Computed values

According to HSE06@PBE, K2ClI (P4/mmm) (at a pressure of 1 GPa) has a calculated band gap Eg of 4.31 eV.

According to SevenNet-0 (machine-learned potential), Pb3Zr2S7 (I4/mmm) has a ΔHf of -0.88 eV atom⁻¹.